Ti in P6₃/mmc, No. 194, bound vacancy–argon pair by r2SCAN (remark: not checked against measurements) -> log₁₀ cv for 50% Ar trapping at 100 °C (cv in vacancies per host atom) -36.5, log₁₀ cv for 50% Ar trapping at 400 °C (cv in vacancies per host atom) -21.1, log₁₀ cv for 50% Ar trapping at 800 °C (cv in vacancies per host atom) -13.9
OsAl in Pm-3m, Ar trapped at a vacancy of Al by PBEsol on rescaled r2SCAN geometries (remark: not checked against measurements; the small cell strains the interstitial, raising its energy; the lone vacancy reconstructs, with one Os atom moved from its own site to a site of Al) -> log₁₀ cv for 50% Ar trapping at 100 °C (cv in vacancies per host atom) -83.7, log₁₀ cv for 50% Ar trapping at 400 °C (cv in vacancies per host atom) -46.2, log₁₀ cv for 50% Ar trapping at 800 °C (cv in vacancies per host atom) -28.8
tantalum nitride (TaN) in P6̄m2, No. 187, one Ar atom captured by the Ta monovacancy by r2SCAN (remark: not checked against measurements; the small cell strains the interstitial, raising its energy; a lower, broken-up form of the interstitial isn't counted) -> log₁₀ cv for 50% Ar trapping at 100 °C (cv in vacancies per host atom) -137.6, log₁₀ cv for 50% Ar trapping at 400 °C (cv in vacancies per host atom) -76.2, log₁₀ cv for 50% Ar trapping at 800 °C (cv in vacancies per host atom) -47.8
ruthenium silicide (RuSi) in Pm3̄m, No. 221, one Ar atom captured by the Ru monovacancy by r2SCAN (remark: not checked against measurements; the small cell strains the interstitial, raising its energy) -> log₁₀ cv for 50% Ar trapping at 100 °C (cv in vacancies per host atom) -61.8, log₁₀ cv for 50% Ar trapping at 400 °C (cv in vacancies per host atom) -33.9, log₁₀ cv for 50% Ar trapping at 800 °C (cv in vacancies per host atom) -21.0
titanium silicide (TiSi₂) in Cmcm, No. 63, one Ar atom captured by the Ti monovacancy by RPBE on rescaled r2SCAN geometries (remark: not checked against measurements; the lowest interstitial has a host atom off its site, which may take a high barrier to reach; the small cell strains the interstitial, raising its energy) -> log₁₀ cv for 50% Ar trapping at 100 °C (cv in vacancies per host atom) -55.9, log₁₀ cv for 50% Ar trapping at 400 °C (cv in vacancies per host atom) -30.9, log₁₀ cv for 50% Ar trapping at 800 °C (cv in vacancies per host atom) -19.3